Simulation summary

1. C2/m TaTe2(20-1) on Fm-3m Al(111): r2SCAN+rVV10 work of separation (WoS) 0.59 J/m2, shortest nearest-neighbor distance across the interface 2.93 angstrom, Φ(TaTe2) − Φ(Al) 0.82 eV
2. cubic FeCo (110) covered by CsCl-type HoRh (110): r2SCAN+rVV10 work of separation (WoS) 3.34 J/m2, shortest nearest-neighbor distance across the interface 2.55 angstrom, Φ(HoRh) − Φ(FeCo) -1.34 eV
3. palmierite-type Ba3V2O8 (01-12) covered by cubic Mg2Ge (110): r2SCAN+rVV10 work of separation (WoS) 0.84 J/m2, shortest nearest-neighbor distance across the interface 2.01 angstrom, interfacial dipole shift 1.96 eV
4. cubic FeSi (100) covered by monoclinic LuNbO4 (110): r2SCAN+rVV10 work of separation (WoS) 1.43 J/m2, shortest nearest-neighbor distance across the interface 1.93 angstrom, interfacial dipole shift -1.25 eV
5. cubic GaSb (110) covered by tetragonal CdSnAs2 (110): r2SCAN+rVV10 interfacial separation energy per unit area 1.36 J/m2, distance between the closest film and substrate atoms 2.43 angstrom, potential step due to the interface dipole 0.08 eV
6. P63/mmc BaNiO3(10-10) on Pnma LaCrO3(110): r2SCAN+rVV10 work of separation (WoS) 1.09 J/m2, shortest nearest-neighbor distance across the interface 2.59 angstrom, interfacial dipole shift -1.30 eV
7. hexagonal Ru (0001) covered by cubic TiW (111) [bcc (111)]: r2SCAN+rVV10 work of separation (WoS) 5.23 J/m2, shortest nearest-neighbor distance across the interface 2.49 angstrom, Φ(TiW) − Φ(Ru) -0.66 eV
8. Fm-3m Li2O(111) on I4/mmm Bi2O2Se(112): r2SCAN+rVV10 work of separation (WoS) 0.85 J/m2, shortest nearest-neighbor distance across the interface 1.81 angstrom, interfacial dipole shift -1.17 eV